Computed values

| crystal | symmetry | case | functional | remark | result |
|---|---|---|---|---|---|
| extra aluminum atom in H-free silicon oxycarbide glass containing 9% C | - | charge +2, mean over cells' lowest sites | r2SCAN | this method missed its lab check; the glass is a bond-switching model | separation of the aluminum atom from its closest neighbor 1.75 Å |
| Al interstitial in a-SiBCN with 8% H | - | charge +1, mean over cells' lowest sites | r2SCAN | this method missed its lab check; the glass is a bond-switching model; the guest binds to a flaw of the glass in some cells | separation of the aluminum atom from its closest neighbor 1.82 Å |
| interstitial Al in 42% H a-SiC:H | - | charge +3, mean over cells' lowest sites | r2SCAN | this method missed its lab check; the glass is a bond-switching model | separation of the aluminum atom from its closest neighbor 1.66 Å |
| gallium nitride | P6₃mc | Al replacing Ga at an edge-type threading dislocation with an a-type Burgers vector, Burgers vector 1/3⟨11-20⟩, line along [0001], glide plane (1-100), core structure: 8 ring, one defect per 10.4 Å of line | r2SCAN | - | nearest-neighbor distance of Al at the dislocation core, charge state 0 1.8 Å; net atomic charge of Al at the dislocation core from Löwdin population analysis, charge state 0 1.11 e; distance of the lowest-energy site from the dislocation core centre, charge state 0 2.0 Å; ΔV/V (Voronoi) of its most favorable site in the clean core (q = 0) -8.3 % |
| Si | Fd-3m | interstitial Al at the Frank partial of vacancy type, Burgers vector 1/3⟨111⟩, line along ⟨110⟩, fault plane (111), core structure: 5/7 ring, with every atom fourfold, one defect per 15.4 Å of line | r2SCAN | - | nearest-neighbor distance of Al in bulk, q = +1 2.48 Å; Lowdin charge of Al, bulk defect in charge state +1 0.24 e |
| SiC | P63mc | Al on Si's site at the C core of the basal 90° Shockley partial, 4H polytype, Burgers vector 1/3⟨1-100⟩, line along ⟨11-20⟩, glide plane (0001), core structure: glide set, with the double-period reconstruction, one defect per 12.3 Å of line | r2SCAN | - | nearest-neighbor distance of Al in bulk, q = -1 1.97 Å; Lowdin charge of Al, bulk defect in charge state -1 0.83 e |
| extra aluminum atom in fluorosilicate glass (SiOF) with F content of 7% | - | charge +1, mean over cells' lowest sites | r2SCAN | this method missed its lab check; the glass is a bond-switching model | separation of the aluminum atom from its closest neighbor 1.67 Å |
| an extra Al atom in amorphous Y2O3 | - | charge +3, mean over cells' lowest sites | r2SCAN | this method missed its lab check; a learned potential made the glass | separation of the aluminum atom from its closest neighbor 1.79 Å |
| an extra Al atom in amorphous Zn2SiO4 | - | charge +3, mean over cells' lowest sites | r2SCAN | this method missed its lab check; a learned potential made the glass | separation of the aluminum atom from its closest neighbor 1.74 Å |
| single Al impurity atom in low-density glassy SiO₂ | - | charge +1, mean over cells' lowest sites | r2SCAN | this method missed its lab check; the glass is a bond-switching model | separation of the aluminum atom from its closest neighbor 1.69 Å |
| one excess Al atom in hydrogenated a-SiCN at 21 at.% H | - | charge +1, mean over cells' lowest sites | r2SCAN | this method missed its lab check; the glass is a bond-switching model; the guest binds to a flaw of the glass in some cells | separation of the aluminum atom from its closest neighbor 1.66 Å |
| an extra Al atom in amorphous SiOₓ with x = 1.75 | - | charge +1, mean over cells' lowest sites | r2SCAN | this method missed its lab check; the glass is a bond-switching model | separation of the aluminum atom from its closest neighbor 1.69 Å |
| germanium | Fd-3m | substitutional Al on the Ge site at the 30° Shockley partial dislocation, Burgers vector 1/6⟨112⟩, line along ⟨110⟩, glide plane (111), core structure: glide set, with its core atoms paired along the line, one defect per 16.1 Å of line | r2SCAN | - | nearest-neighbor distance of Al at the dislocation core, charge state -1 2.43 Å; net atomic charge of Al at the dislocation core from Löwdin population analysis, charge state -1 0.16 e; distance of the lowest-energy site from the dislocation core centre, charge state -1 3.3 Å; ΔV/V (Voronoi) of its most favorable site in the clean core (q = -1) 5.8 % |